When the Ir6GaSn2B3(0001) surface (P-62m) (slab: large) is calculated with r²SCAN, the E_ads(H) from r2SCAN is -0.36 eV, the E_ads(S) from r2SCAN is -1.28 eV and the r²SCAN adsorption energy difference ΔE_H* − ΔE_S* is 0.93 eV.

We ran r²SCAN on the SrCaCu4(121) surface (Imm2) and found that its surface energy γ is 0.77 J/m^2.

When chalcopyrite ZnSiAs2 is calculated with HSEsol, the formation enthalpy is -0.28 eV per atom. In experiments on it, the formation enthalpy is -92.9 kJ/mol.

When Lu2SeS2 (C2/c) is calculated with r²SCAN+rVV10, the theoretical density is 6.70 g/cm³, the E_compound − E_competing phases is 25 meV per atom and the atomization energy per atom is 5.84 eV per atom.

We ran r²SCAN+rVV10 on AgZnGaTe3 (Cm) and found that its theoretical density is 5.87 g/cm³, its E_compound − E_competing phases is 17 meV per atom and its atomization energy per atom is 2.93 eV per atom.

When Mg3Ga2Te4O18 (P321) is calculated with NEVPT2, the d–d excitation energy to the ³T_2(F) state of nickel(II) is 0.72 eV, the position of the ³A_2(³F) → ³T_1(³F) band of Ni²⁺ is 1.24 eV and the Ni(II) ³T1(P) d–d band energy is 2.95 eV.

We ran r²SCAN on Li2NbF6 (P-31m) and found that its theoretical density is 3.79 g/cm³, its E_compound − E_competing phases is 2 meV per atom and its atomization energy per atom is 4.91 eV per atom.

When the (010) surface of Cs2NaGaAs2 (Ibam) is calculated with HSE06, as a correction to r²SCAN+rVV10, the HSE06 ionization potential is 1.85 eV and the HSE06 electron affinity of the most stable surface is -0.10 eV.

We ran r²SCAN on Li2BiCu4O8 (P2/c) and found that its formation enthalpy is -1.02 eV per atom.

When ScPaHf23Si7O64 (P-42m) is calculated with r²SCAN, the V/N is 10.7 A^3/atom.

When NiPd6Bi4Te4 (P3m1) is calculated with r²SCAN (remark: the magnetic order is undecided), the maximum local magnetic moment is 0.26 μB, the net magnetization is 0.00 T, the absolute DOS spin polarization at EF is 0.00 % and the E(lowest non-FM order) − E(FM) is -1 meV per magnetic atom.

When the Ta2Os4IrGeB2(110) surface (P4/mbm) is calculated with r²SCAN, the WF is 4.70 eV.